At the r2SCAN+rVV10 level, h-BN (monolayer, free-standing), defect: Ni_N (remark: a lower bound, as the guest's own compounds aren't counted; not checked against measurements) shows a formation energy when neutral (B-rich, with Ni from fcc Ni) of 5.23 eV and a formation energy when neutral (N-rich, with Ni from fcc Ni) of 7.92 eV. At the HSE06 hybrid DFT level, Te on S's site in free-standing monolayer 2H-MoS2 (remark: a lower bound, as the guest's own compounds aren't counted; not checked against measurements) shows a formation energy when neutral (Mo-rich, with Te from solid Te) of -0.42 eV and a formation energy when neutral (S-rich, with Te from solid Te) of 1.04 eV. According to HSE06 hybrid DFT, Ni adatom on free-standing monolayer GaS (remark: a hybrid suits the metal reservoir poorly; not checked against measurements) has a formation energy when neutral (from fcc Ni) of 1.67 eV. At the HSE06 hybrid DFT level, N on Se's site beside N on Se's site across the layer in free-standing monolayer 2H-WSe2 (remark: a lower bound, as the guest's own compounds aren't counted; not checked against measurements) shows a formation energy when neutral (W-rich, with N from N2 gas) of 1.11 eV and a formation energy when neutral (Se-rich, with N from N2 gas) of 3.05 eV. At the rev-vdW-DF2 level, O atom adsorbed on the surface of a freestanding 1T-ZrS2 monolayer (remark: the same atoms are lower as another defect; not checked against measurements) shows a formation energy when neutral (from O2 gas) of -0.70 eV. At the HSE06 hybrid DFT level, substitutional N at one Te site next to a vacant Te site in the same Te plane of freestanding single-layer 2H-MoTe2 (remark: a lower bound, as the guest's own compounds aren't counted; not checked against measurements) shows a formation energy when neutral (Mo-rich, with N from N2 gas) of 2.75 eV and a formation energy when neutral (Te-rich, with N from N2 gas) of 3.75 eV. According to rev-vdW-DF2, Cl substituting for S in free-standing monolayer 2H-WS2 (remark: not checked against measurements) has a formation energy when neutral (from Cl2 gas and α-S) of 1.55 eV. According to r2SCAN+rVV10, Ni interstitial inside the layer of free-standing monolayer 1T-SnS2 (remark: the same atoms are lower as another defect; not checked against measurements) has a formation energy when neutral (from fcc Ni) of 1.29 eV. At the rev-vdW-DF2 level, free-standing 1T-HfSe2 monolayer with Br at the Se site (remark: depends on the cell's size; not checked against measurements) shows a formation energy when neutral (from solid Br and solid Se) of -0.07 eV. According to rev-vdW-DF2, O adatom on free-standing monolayer 2H-MoSe2 (remark: the same atoms are lower as another defect; not checked against measurements) has a formation energy when neutral (from O2 gas) of 0.24 eV. At the r2SCAN+rVV10 level, C on O's site in free-standing monolayer BiOCl (remark: not checked against measurements) shows a formation energy when neutral (from graphite and O2 gas) of 7.90 eV. According to rev-vdW-DF2, Te adatom on free-standing monolayer 2H-WTe2 (remark: not checked against measurements) has a formation energy when neutral (from solid Te) of 1.19 eV. According to HSE06 hybrid DFT, O on an outer site of S in free-standing monolayer TiS3 (remark: not checked against measurements) has a formation energy when neutral (from O2 gas and α-S) of -1.11 eV. At the rev-vdW-DF2 level, OH-for-S substitution in a free-standing octahedral (1T) PtS2 monolayer (remark: its spin or shape changed in this method; not checked against measurements) shows a formation energy when neutral (from O2 gas, H2 gas and α-S) of -0.50 eV. At the r2SCAN+rVV10 level, Pd atom adsorbed on the surface of a freestanding 1T-HfS2 monolayer (remark: not checked against measurements) shows a formation energy when neutral (from fcc Pd) of 0.74 eV. At the r2SCAN+rVV10 level, Y on Pd's site in free-standing monolayer PdSe2 (pentagonal) (remark: a lower bound, as the guest's own compounds aren't counted; not checked against measurements) shows a formation energy when neutral (Se-rich, with Y from hcp Y) of -2.68 eV and a formation energy when neutral (Pd-rich, with Y from hcp Y) of -2.17 eV.